Calculated properties

With ωB97M-V/SMD//B3LYP-D4 with no outer waters, we obtain for Sn(OH)2(H2O)4²⁺ (aq) (octahedral, S = 0) a Wiberg bond order from Sn to hydroxide of 0.71, a lowest Wiberg bond order from Sn to water of 0.34 and a highest Wiberg bond order from Sn to water of 0.36.